Computed values

Calculations on Cd4Zn2Se2Te3S (P1) (+2% biaxial strain in the (100) plane) with DFT-PBEsol yield a lowest zone-center optical phonon frequency (negative if imaginary) of 34.91 cm-1.

With vdW-DF-cx, we obtain for Br6 Pd1 Pt1 (R-3, rhombohedral) (remark: doubtful: it includes the strain energy of another functional's geometry) a formation energy of -0.46 eV atom⁻¹.

With DFT (LDA), we obtain for Ga1 In1 S1 Se1 (P3m1, trigonal) (-0.75% biaxial strain in the (0001) plane) an energy difference ΔE with respect to the unstrained lattice of 0.888 meV atom⁻¹ and a direction-averaged in-plane stress σip (positive for tension) of -0.766 GPa.

With DFT-PBEsol, we obtain for Cl1 Cs1 F6 (R-3, rhombohedral) (remark: without LO-TO splitting) a top zone-centre optical mode of 588 cm-1.

Calculations on V6CuPd (Pm-3) with DFT-r2SCAN yield a D(E) averaged from about 0.2 eV below to about 0.2 eV above EF of 1.352 states/eV per atom.

With DFT-PBEsol, we obtain for Ni2CuIn (P4/mmm) a formation energy of -0.08 eV atom⁻¹.

With evGW0@r2SCAN, we obtain for Al1 B4 N5 (I-4m2, tetragonal) (-2% uniaxial strain along [110]) a calculated band gap of 4.42 eV.

Calculations on Au4 In2 La1 (I4/mmm, tetragonal) with PET-MAD-S 1.6 (machine-learned potential) yield a compression modulus of 90 GPa.

Calculations on Ca1 Pb1 Sn1 Te3 (Imm2, orthorhombic) with DFT (LDA) (remark: doubtful: it includes the strain energy of another functional's geometry) yield a formation energy of -0.75 eV atom⁻¹.

Calculations on moganite (SiO2) (+1% biaxial strain in the (010) plane) with DFT-PBEsol yield an energy difference ΔE with respect to the unstrained lattice of 0.590 meV atom⁻¹ and a direction-averaged in-plane stress σip (positive for tension) of 0.710 GPa.

With DFT (LDA), we obtain for Cu1 Sb3 Ti2 (P-4m2, tetragonal) a calculated band gap of 0.00 eV.

Calculations on At3 Y1 (Cmcm, orthorhombic) with rVV10 yield a calculated band gap of 1.19 eV.